Simulation summary

We ran ωB97X-D3(BJ) on gaseous iBu⁻ (singlet, anion of: isobutyl radical) and found that its net Hirshfeld charge on the CH2 fragment is -0.63 e, its net Hirshfeld charge on the CH fragment is -0.15 e and its Hirshfeld (stockholder) charge of each CH3 group is -0.11 e.